DFT results

Crystal & Symmetry & Case & Functional & Remark & Surface energy [J/m²] \\
\hline
CaLa2Pd2 & P4/mbm & (101) surface, 12.7 Å film & WC & doubtful: it includes the strain energy of another functional's geometry & 1.18 \\
PdAgZn2 intermetallic & No. 225 & (110) surface, 6.5 Å thick film & TM & doubtful: it includes the strain energy of another functional's geometry & 1.44 \\
calcium copper germanide Ca2CuGe2 & No. 12 & (010) surface, 6.5 Å thick film & r2SCAN & - & 1.18 \\
HfTiBi & Pnma & (001) surface, 9.1 Å film & r²SCAN+SOC & doubtful: it includes the strain energy of another functional's geometry & 1.25 \\
MgV2Rh3 & P4/mmm & (110) surface, 8.0 Å film & HSE12 & doubtful: it includes the strain energy of another functional's geometry & 2.01 \\
RbCl3 & P-1 & (100) surface, 16.5 Å film & HSE06 & - & 0.06 \\
Ti3In intermetallic & No. 59 & (001) surface, 10.5 Å thick film & r2SCAN & - & 1.68 \\
V5Ir4Pt intermetallic & No. 123 & (101) surface, 10.7 Å thick film & PBEsol & doubtful: the cells may differ in a second way, such as a distortion that only some of them made, so their differences needn't come from the stated change & 3.05 \\
titanium rhodium phosphide TiRhP & No. 189 & (10-10) surface, 16.2 Å thick film & HSE06 & doubtful: it includes the strain energy of another functional's geometry & 2.50 \\
Sc5RuAl4 & P4/mmm & (110) surface, 4.7 Å film & SevenNet-0 (machine-learned potential) & - & 1.28 \\
Mo5Ag & P2/m & (100) surface, 5.3 Å film & HISS & doubtful: it includes the strain energy of another functional's geometry & 2.90 \\
Ag5Cu intermetallic & No. 38 & (010) surface, 8.4 Å thick film & HSE06 & doubtful: it includes the strain energy of another functional's geometry & 0.92 \\